DFT results

Calculations on CaHgBiF in P4/nmm, no. 129 with PET-MAD-S 1.6 (machine-learned potential) (remark: doubtful: it relaxed to a cell whose proportions differ from the given one's by over 8%; without LO-TO splitting) yield a highest Γ-point phonon frequency of 239 cm-1.
With PET-OMat-S (machine-learned potential), we obtain for tetrataenite (NiFe) (at 9 GPa) (remark: without LO-TO splitting) a highest Γ-point phonon frequency of 324 cm-1.
Calculations on a sheet of CuBr with HSE06 yield an electron affinity (EA) of 3.12 eV.
Calculations on CdGeP$_{2}$ in R3m, no. 160 with LDA (remark: doubtful) yield an average v$_{F}$ of 3.710 10⁵ m/s.
With PBEsol, we obtain for rhombohedral CdSnO$_{3}$ (+2.4% strain along [0001], no Poisson relaxation) an average nearest-neighbor distance ⟨d$_{NN}$⟩ of 2.106 angstrom, a d$_{min}$(O–first shell) of 2.071 angstrom and a distance from O to its farthest first-shell neighbor of 2.247 angstrom.
Calculations on Sr$_{2}$TiRuO$_{6}$ in I4/m, no. 87 with vdW-DF yield a mean density of states in a window of roughly ±0.2 eV centred on E$_{F}$ of 0.270 states/eV per atom, a spin polarization around the Fermi energy of -87.30 % and a max. atomic spin moment m$_{s}$ of 1.308 Bohr magnetons.
With MACE-MPA-0 (machine-learned potential), we obtain for NaKNiF4 in I4mm (+2.4% biaxial strain in the (001) plane) a strain energy E$_{s}$ of 4.236 meV atom⁻¹ and an average in-plane stress (tensile positive) of 1.821 GPa.
Calculations on TiWCo$_{4}$ in F$\bar{4}$3m, no. 216 with PBEsol yield an E$_{f}$ of -0.16 eV/atom.